LiAlHO (P63/mmc) / r2SCAN+rVV10 / magnetic moment: 0.00 μ_B/atom
Ti6MnC6N (R-3) / r2SCAN meta-GGA / shear modulus G: 200 GPa / E: 480 GPa
La6NbNi (P4/nmm, no. 129) / r2SCAN meta-GGA / average volume per atom: 32.6 Å³/atom
Ge2SiP4 (P2/m, no. 10) / r2SCAN+rVV10 / ρ: 3.15 g cm⁻³ / ΔE vs. competing phases: 31 meV per atom / cohesive energy: 3.93 eV atom⁻¹
AgSbSe (P-3m1, no. 164) / r2SCAN+rVV10 / average volume per atom: 25.1 Å³/atom
Co3(BO3)2 kotoite / r2SCAN+U / mean Li half-cell voltage on discharge to 1.5 V: 2.25 V / Li storage capacity down to 1.5 V: 546 mAh/g / volume change on Li uptake down to 1.5 V: 46 % / fraction of the capacity that full reduction of Co could account for: 100 %
V2AsO6 (Pc, no. 7) / r2SCAN+U / bulk modulus B: 242 GPa
MgGaIrO5 (P-1, no. 2) / r2SCAN meta-GGA / calculated electronic band gap: 0.00 eV
Sc2Ag (I4/mmm, no. 139) / r2SCAN meta-GGA (remark: the magnetic order is undecided) / maximum local magnetic moment: 0.47 Bohr magnetons / Js: 0.30 T / spin polarization ratio at the Fermi energy (absolute value): 43 % / energy of the lowest non-ferromagnetic order relative to the ferromagnetic state: 0.1 meV per magnetic atom
ZnBeSi2N4 (I-4, no. 82) / HSE06 hybrid DFT / calculated electronic band gap: 4.79 eV
LuOF (P2_1/c, no. 14) / AFQMC on the volume (against r2SCAN) / relative AFQMC correction to the equilibrium volume: 3.0 %
Ag2IrGa (P2_1/m, no. 11) / r2SCAN meta-GGA / magnetic moment: 0.00 μ_B/atom
Li2BeO2 (Ibam, no. 72) / r2SCAN meta-GGA / magnetic moment: 0.00 μ_B/atom
KCuVF7 (C2/c) / r2SCAN+U / ρ: 3.32 g cm⁻³ / ΔE vs. competing phases: 30 meV per atom
LaCuZrN2 (Pm, no. 6) / r2SCAN meta-GGA / formation energy from the elements: -1.35 eV atom⁻¹
ZnCr4N3 (Cmcm) / r2SCAN meta-GGA / calculated electronic band gap: 0.00 eV